First-principles data

Si substituting for Ni at the coincidence interface of Si-terminated NiSi2(111) with Ta-terminated WC-type TaN(0001), one antisite atom per 0.88 nm², matched at 7:12 surface cells, rotated by 10.9°, TaN strained by -1% and -1% | DFT (PBEsol) (remark: the same calculation in r2SCAN missed its lab check; an idealized interface, with no sites tried inside the TaN; the conductor would break within itself first) | ΔW<sub>sep</sub> per antisite (Rice–Wang), antisite on the TaN fracture surface, negative if embrittling: -0.06 eV
MgZn7Se8 (F-43m), interstitial Pt, an ordered alloy | r²SCAN with HSE06 band edges (remark: a lower state may be missing; spin-orbit coupling matters here, and is left out; less sure for a partly filled d or f shell; the host's gap may be too narrow) | ε(0/+) − E<sub>v</sub>: 0.71 eV | E<sub>c</sub> − ε(0/+): 1.78 eV
magnesium zinc selenide (MgZnSe<sub>2</sub>) (P-4m2), molybdenum interstitial defect, alloy with ordered site occupancies | r²SCAN+rVV10 | net atomic charge of Mo from Bader analysis, defect charge state +3: 1.14 e | net atomic charge of Mo from Bader analysis, defect charge state +2: 0.86 e | net atomic charge of Mo from Bader analysis, defect charge state +1: 0.63 e | net atomic charge of Mo from Bader analysis, defect charge state 0: 0.33 e | net atomic charge of Mo from Bader analysis, defect charge state -1: 0.37 e
Si(111), with one H on each top Si atom, after 5.2 exchanges per nm² of H for Br, one impact of a neutral 25 eV Ar atom, incident along the normal, aimed at a point 0.1 Å from the highest Si atom, on a line that passes 0.11 Å from H 1.5 Å above the top and 0.10 Å from Si at the top, slab at 0 K, depths below the host's highest atom, negative above it | r²SCAN molecular dynamics (remark: one trajectory, not a mean) | distance from the projectile to the nearest atom at 1.2 fs: 2.95 Å | distance from the projectile to the nearest atom at 7.1 fs: 2.31 Å | distance from the projectile to the nearest atom at 13 fs: 1.74 Å | distance from the projectile to the nearest atom at 19 fs: 1.34 Å | distance from the projectile to the nearest atom at 22.1 fs: 1.27 Å | distance from the projectile to the nearest atom at 26.5 fs: 2.04 Å
α-quartz GeO2 (P3121), F on O's site next to F on O's site, charge +1, spin 1/2, about C1 symmetry, nucleus: Ge with 4 O at 1.73 to 1.74 Å, 3.39 Å from the atom with the most spin | HSE06 hybrid DFT (remark: this charge is never the stable one; the sign means little, as η is near 1) | ⁷³Ge NQCC (eQV_zz/h): 16.1 MHz | η<sub>Q</sub>: 0.99
a Ga dangling bond (backed by three As) near the interface of HfO2 on GaAs(110), 1.0 Å into the GaAs from interface 1, the upper (110) face of GaAs against HfO2, total charge 0, reaction: Ga• + H2O → Ga-OH + H | HISS (remark: one path at one site in one model; the released atom ends up bonded, not free; may include a change elsewhere in the stack; not checked against measurements) | reverse reaction barrier: 1.26 eV
hydrogen interstitial defect in amorphous In-Ga-Mg oxide of metal composition In:Ga:Mg = 1:1:1 | HSE06 (relaxed in HSE06) (remark: a learned potential made the glass; the activation energy is too high, to judge by measurements on In-Ga-Zn oxides) | σ(E<sub>m</sub>) for long-range migration from the deepest site, over samples, q = +1: 0.30 eV
a free-standing (101) film of 8 cation layers cut from polar orthorhombic (Pca21) Hf0.5Zr0.5O2, polar axis c, Hf and Zr in alternate planes, with 2 H2O taken up on each face per 37 Å² cell | LDA on r²SCAN+rVV10 geometries (remark: not checked against measurements; includes the effect of the field from its faces' net charge; it may have no barrier to the lower form; only metastable) | surface excess energy per unit area relative to the parent crystal and gaseous H<sub>2</sub>O at 0 K, averaged over both sides: 0.319 J/m2